Calculated properties

crystal, space group, system, experiment, theory, result
HgBeGe₂P₄, C2, -, -, B3LYP, calculated electronic band gap 2.06 eV
pyrite-type TiO₂, -, -, TiO2 (phase not stated): refractive index = 2.58, MVS, optical absorption threshold at 10 per micron 2.592 eV; 589 nm reflectivity 28.91 %; real part of the complex refractive index at 589 nm 3.326; optical constant k at λ = 589 nm 0.002; real part of the complex refractive index at 193 nm 2.611; optical constant k at λ = 193 nm 1.502
Ba₂SrTi₃O₉ (barium strontium titanium oxide), Amm2, ε_biax = -4.5% in the (010) plane, -, PBEsol, electron effective mass m* 0.73 m0
MoZr2N, Immm, -, -, MACE-MPA-0 (machine-learned potential), G_H 61.57 GPa; isotropic Young's modulus in the Voigt–Reuss–Hill (VRH) scheme 164.6 GPa; ν (Hill average) 0.336; polycrystalline longitudinal sound velocity 5.888 km s⁻¹; polycrystalline transverse sound velocity 2.923 km s⁻¹; Debye temperature (elastic) 381.0 K